Simulation summary

| compound | system | theory | remark | result |
|---|---|---|---|---|
| polar orthorhombic (Pca21) HfO2 with Be on 3.12% of the cation sites and compensating vacancies on 1.56% of the O sites | (001) film at +2% biaxial strain, one quasi-random Hf31BeO63 cell, uniform polarization reversal with oxygen crossing the cation planes, through Pbcm | GGA-PBEsol | not checked against measurements | switching barrier 171.2 meV per formula unit; energy of the reversed state relative to the start, with the dopants left in place 17.2 meV per formula unit; spontaneous polarization (half the charge switched along c) 73.1 μC/cm² |
| protolytic ligand substitution of GaF₃(g) with (CH₃)₂NNH₂(g) that produces Ga(CH₃N(CH₃)NH)F₂(g) and releases HF(g) | - | collision-limit rate theory on PW6B95-D3(BJ)//ωB97X-D3(BJ) | the same calculation in ωB97M-V missed its lab check on rates; no saddle was found, and the real rate may be far lower; the pair may be trapped as a complex | log10 of an upper bound on the rate constant in cm³ molecule⁻¹ s⁻¹ (100 °C, high-pressure limit) -14.0; log10 of an upper bound on the rate constant in cm³ molecule⁻¹ s⁻¹ (200 °C, high-pressure limit) -13.2; log10 of an upper bound on the rate constant in cm³ molecule⁻¹ s⁻¹ (300 °C, high-pressure limit) -12.7; log10 of an upper bound on the rate constant in cm³ molecule⁻¹ s⁻¹ (400 °C, high-pressure limit) -12.4 |
| supported Mg_5 cluster on bare ZrN(100) | lowest-energy structure found, unreacted with the surface | GGA-PBEsol | the same calculation in r2SCAN+rVV10 missed its lab check; a larger cell may hold a lower, longer shape; the program warned about an electronic state | energy to detach one atom as an isolated adatom 0.59 eV |
| elementary step Ti(C₆H₆)₂(NH₃)* → Ti(C₆H₆)₂* + NH₃* on TiN(100) with mixed N/Ti termination | - | rev-vdW-DF2 | this method puts whole depositions too far uphill | reaction energy (each species adsorbed separately) -0.83 eV |
| single Sc dopant replacing a host atom 4.1 Å under the Cu(111) surface | - | RPBE on rescaled rev-vdW-DF2 geometries | the same calculation in rev-vdW-DF2 missed its lab check on pure metals | substitution energy (Sc taken from solid Sc, Cu returned to solid Cu) -0.17 eV |
| bond-breaking step N2H4* → NH2NH* + hydrogen adatom on ruthenium (0001) with a preadsorbed PF3 density of 2.9 nm⁻² | 1.02 nm² cell | harmonic transition-state theory on rev-vdW-DF2 | this method missed its lab check on clean surfaces' barriers | log10 of the forward rate constant in s⁻¹ (200 °C) 5.0; log10 of the forward rate constant in s⁻¹ (300 °C) 6.5; log10 of the forward rate constant in s⁻¹ (400 °C) 7.5; log10 of the backward rate constant in s⁻¹ (300 °C, per site at unit coverages) 0.6 |
| Rh(CO) on the Si-terminated RhSi(011) surface (MnP type, axes b < a < c) with a precoverage of 15.2 Si per nm² | simulation cell of 1.58 nm² in the surface plane | rev-vdW-DF2 | this method missed its lab check on clean surfaces | formation energy (against Rh(s), CH4(g), H2O(g) and H2(g)) 0.34 eV; change in adsorption energy from the clean surface (positive if weaker) -0.99 eV |
| wurtzite AlN | Mg substituting for Al next to Mg substituting for Al, charge -1, spin 1/2, about Cs symmetry, nucleus: N with 3 Al at 1.84 to 1.87 Å and 1 Mg at 2.01 Å, 3.23 Å from the atom with the most spin, mean of 2 alike | r²SCAN on HSE06 geometries | - | quadrupole coupling eQVzz/h of ¹⁴N -0.43 MHz; net spin on the atom (in its Voronoi cell) 0.048 electrons |